Computed values

Formula; Space group; Case; Theory; Remark; Result; lab value
zircon-type ZrSiO4; -; interstitial H atom next to an interstitial H atom, in its lowest form at each charge; r2SCAN meta-GGA; "the pair may not be bound; not checked against measurements"; "ε(0/-2) − E_v 4.77 eV; d(E_T − E_V)/dp, 0/-2 level 10 meV/GPa; pressure coefficient of the depth of the (0/-2) charge transition level below the conduction band edge 18 meV/GPa"; -
c-boron nitride; -; W at the B position; r²SCAN with HSE06 band edges; "spin-orbit coupling matters here, and is left out; less sure for a partly filled d or f shell; a charge may not be stable; the host's gap may be too narrow"; "ε(0/-1) − E_v 5.73 eV; E_c − ε(0/-1) 0.06 eV"; -
S site substituted by O2 in free-standing 2D 1T-PtS2; -; -; rev-vdW-DF2; such values missed their lab check; "ε(+1/0) − E_v -0.30 eV; E_c − ε(+1/0) 2.06 eV; (+1/0) charge transition level relative to the vacuum level -6.86 eV; ε(0/-1) − E_v 2.08 eV; E_c − ε(0/-1) -0.32 eV; (0/-1) charge transition level relative to the vacuum level -4.48 eV"; -
Mo-substitutional Zr in freestanding ML 2H-MoSe2; -; -; dielectric-dependent range-separated hybrid r²SCAN; such values missed their lab check; "ε(+1/0) − E_v 0.24 eV; E_c − ε(+1/0) 2.20 eV; (+1/0) charge transition level relative to the vacuum level -5.75 eV; ε(0/-1) − E_v 1.00 eV; E_c − ε(0/-1) 1.44 eV; (0/-1) charge transition level relative to the vacuum level -4.99 eV"; -
alpha-germanium; -; Y at a substitutional site, net spin 0 μB at charge +1 and 1 μB at charge 0; DD-r²SCAN; "it has rearranged away from the named sites; one charge is never the lowest (negative U)"; "ε(+1/0) − E_v 0.02 eV; E_c − ε(+1/0) 0.69 eV"; -
Nb on Hf's site in free-standing monolayer 1T-HfS2; -; -; rev-vdW-DF2; such values missed their lab check; "ε(+1/0) − E_v 0.67 eV; E_c − ε(+1/0) 0.55 eV; (+1/0) charge transition level relative to the vacuum level -5.85 eV; ε(0/-1) − E_v 1.14 eV; E_c − ε(0/-1) 0.08 eV; (0/-1) charge transition level relative to the vacuum level -5.37 eV"; -
Sb adatom defect in free-standing monolayer WS2 (2H phase); -; -; r²SCAN+rVV10; such values missed their lab check; "ε(+1/0) − E_v 0.47 eV; E_c − ε(+1/0) 1.50 eV; (+1/0) charge transition level relative to the vacuum level -5.48 eV; ε(0/-1) − E_v 2.21 eV; E_c − ε(0/-1) -0.23 eV; (0/-1) charge transition level relative to the vacuum level -3.74 eV"; -
monoclinic ZrO2; P21/c; interstitial Mo; r²SCAN with HSE06 band edges; "a lower state may be missing; less sure for a partly filled d or f shell; an unsure finite-size correction; the host's gap may be too narrow"; "ε(+3/+2) − E_v 2.76 eV; E_c − ε(+3/+2) 2.45 eV"; -
bixbyite indium oxide; -; interstitial F atom, in its lowest form at each charge; DD-r²SCAN; not checked against measurements; "ε(0/-1) − E_v 1.51 eV; d(E_T − E_V)/dp, 0/-1 level -10 meV/GPa; pressure coefficient of the depth of the (0/-1) charge transition level below the conduction band edge 45 meV/GPa"; -
ZnTe; F-43m; W on Zn's site; DD-RSH-CAM; "spin-orbit coupling matters here, and is left out; less sure for a partly filled d or f shell"; "ε(+2/+1) − E_v 0.60 eV; E_c − ε(+2/+1) 2.21 eV; ε(+1/0) − E_v 1.26 eV; E_c − ε(+1/0) 1.55 eV; ε(0/-1) − E_v 2.07 eV; E_c − ε(0/-1) 0.73 eV"; -
hexagonal gallium nitride; -; Sc at the Ga position next to a vacancy on the N sublattice, net spin 0 μB at charge +1 and 1 μB at charge 0; DD-r²SCAN; -; "ε(+1/0) − E_v 2.86 eV; E_c − ε(+1/0) 0.83 eV"; -
rutile GeO2; P42/mnm; F on O's site next to a vacancy of Ge, in its lowest form at each charge; HSEsol; not checked against measurements; "ε(-2/-3) − E_v 1.71 eV; d(E_T − E_V)/dp, -2/-3 level 9 meV/GPa; pressure coefficient of the depth of the (-2/-3) charge transition level below the conduction band edge 43 meV/GPa"; -
β-silicon nitride; -; Re at the Si position, net spin 0 μB at charge -1 and 1 μB at charge -2, in a metastable form at charge -2; HISS; "one charge is never the lowest (negative U); this method missed its lab check"; "ε(-1/-2) − E_v 5.63 eV; E_c − ε(-1/-2) 1.00 eV"; -
4H-SiC; P63mc; Zr on C's site, on the 2a site with 4 Si neighbours at a mean 1.89 Å; r²SCAN with HSE06 band edges; "less sure for a partly filled d or f shell; an unsure finite-size correction; the host's gap may be too narrow"; "ε(+3/+2) − E_v 0.98 eV; E_c − ε(+3/+2) 2.16 eV"; -
tetragonal lead titanate; -; F at the O position, on the 1b site with 1 Ti neighbours at a mean 1.76 Å; HSE06 hybrid DFT; "the host's gap is unsure; this method missed its lab check"; "ε(+1/0) − E_v 2.34 eV; E_c − ε(+1/0) 0.80 eV"; -
additional beryllium atom in the amorphous Al2O3 matrix; -; mean over cells' lowest sites; r²SCAN+rVV10 on r²SCAN geometries; "not checked against measurements; a learned potential made the glass; a charge between them is left out, as it didn't stay on the guest"; ε(+2/0) − E_v 3.53 eV; -
cubic aluminum antimonide; -; interstitial Zn atom; HSE06 hybrid DFT; "a charge may not be stable; a lower state may be missing; spin-orbit coupling matters here, and is left out; this method missed its lab check"; "ε(+2/+1) − E_v 0.16 eV; E_c − ε(+2/+1) 1.59 eV"; -
Te substituting for S in free-standing monolayer 1T-SnS2; -; -; r²SCAN+rVV10; such values missed their lab check; "ε(+2/0) − E_v -0.04 eV; E_c − ε(+2/0) 1.99 eV; (+2/0) charge transition level relative to the vacuum level -7.15 eV"; -
a-SiO2 (low density) containing one interstitial Cu atom; -; mean over cells' lowest sites; r²SCAN+rVV10 on r²SCAN geometries; "not checked against measurements; the glass is a bond-switching model"; "ε(+2/+1) − E_v 0.04 eV; ε(+1/-1) − E_v 4.41 eV"; -
HZO; Cmmm; N at the O position, on the 4g site with 1 Hf + 2 Zr neighbours at a mean 2.10 Å; r²SCAN with HSE06 band edges; "the host's gap may be too narrow; this method missed its lab check"; "ε(0/-1) − E_v 1.80 eV; E_c − ε(0/-1) 3.50 eV"; -
N dopant at the O site of amorphous Ga-Zn-O with cation ratio Ga:Zn = 1:1; -; at an O site originally bonded to Ga at 1.84 Å, Ga at 1.86 Å, Zn at 1.94 Å; HSE06 hybrid DFT; "a learned potential made the glass; not checked against measurements, and a related check on crystals missed; one site in one model"; ε(+1/-1) − E_v 1.45 eV; -
beta-gallium oxide; C2/m; W at the Ga position, on the 4i site with 6 O neighbours at a mean 2.00 Å; r²SCAN with HSE06 band edges; "spin-orbit coupling matters here, and is left out; less sure for a partly filled d or f shell; the host's gap may be too narrow"; "ε(+2/+1) − E_v 3.00 eV; E_c − ε(+2/+1) 1.20 eV; ε(+1/0) − E_v 4.00 eV; E_c − ε(+1/0) 0.20 eV"; -
low quartz (silica); -; P at the O position, net spin 1 μB at charge 0 and 0 μB at charge -1; r2SCAN meta-GGA; this method missed its lab check; "ε(0/-1) − E_v 4.06 eV; E_c − ε(0/-1) 2.54 eV"; -
diamond cubic Si; Fd-3m; interstitial B, net spin 1 μB at charge 0 and 0 μB at charge -1; HISS; "one charge is never the lowest (negative U); this method missed its lab check"; "ε(0/-1) − E_v 1.01 eV; E_c − ε(0/-1) 0.41 eV"; Si (Fd-3m): defect level below the conduction band = 0.45 eV (for B, interstitial, acceptor, (0/-), negative U)
Pb2ZrTiO6; R3m; W on Zr's site; HSE06 hybrid DFT; "spin-orbit coupling matters here, and is left out; less sure for a partly filled d or f shell; the host's gap is unsure"; "ε(+2/+1) − E_v 3.00 eV; E_c − ε(+2/+1) 0.93 eV; ε(+1/0) − E_v 3.26 eV; E_c − ε(+1/0) 0.66 eV"; -
zinc-blende SiGe; F-43m; Mn at the Si position, an ordered alloy, in its lowest form at each charge; DD-r²SCAN; not checked against measurements; "ε(0/-1) − E_v 0.41 eV; d(E_T − E_V)/dp, 0/-1 level 4 meV/GPa; pressure coefficient of the depth of the (0/-1) charge transition level below the conduction band edge -21 meV/GPa"; -
monoclinic hafnium oxide; -; La at the Hf position next to an interstitial H atom, net spin 0 μB at charge 0 and 1 μB at charge -1; r2SCAN meta-GGA; "one charge is never the lowest (negative U); one charge would lose its carrier to a band; this method missed its lab check"; "ε(0/-1) − E_v 4.71 eV; E_c − ε(0/-1) -0.13 eV"; -
an extra Bi atom in amorphous Si3N4; -; mean over cells' lowest sites; r2SCAN meta-GGA; "not checked against measurements; a learned potential made the glass; the guest binds to a flaw of the glass in some cells"; "ε(+3/+2) − E_v 0.92 eV; ε(+2/+1) − E_v 1.11 eV; ε(+1/-1) − E_v 1.94 eV"; -
beta-molybdenum disilicide; -; interstitial Ag atom; DD-RSH-CAM; "an unsure finite-size correction; a charge may not be stable; a lower state may be missing; less sure for a partly filled d or f shell; this method missed its lab check"; "ε(+1/-1) − E_v 0.30 eV; E_c − ε(+1/-1) 0.07 eV"; -
interstitial W inside the layer in free-standing monolayer WSe2 (2H) under 2% biaxial compression; -; -; r²SCAN+rVV10; "the same atoms are lower as another defect; such values missed their lab check"; "ε(0/-1) − E_v 1.88 eV; E_c − ε(0/-1) -0.12 eV; (0/-1) charge transition level relative to the vacuum level -3.38 eV; ε(-1/-2) − E_v 2.35 eV; E_c − ε(-1/-2) -0.59 eV; (-1/-2) charge transition level relative to the vacuum level -2.91 eV"; -
magnesium oxide; Fm-3m; interstitial Al atom; G0W0@r²SCAN + r²SCAN relaxation energies; "a lower state may be missing; an unsure finite-size correction; the host's gap may be too narrow; not converged with the cell's size; not checked against measurements"; ε(+3/+2) − E_v 5.41 eV; -
α-alumina; -; P at the O position, in its lowest form at each charge; HSE06 hybrid DFT; not checked against measurements; "ε(0/-1) − E_v 4.41 eV; d(E_T − E_V)/dp, 0/-1 level 18 meV/GPa; pressure coefficient of the depth of the (0/-1) charge transition level below the conduction band edge 33 meV/GPa"; -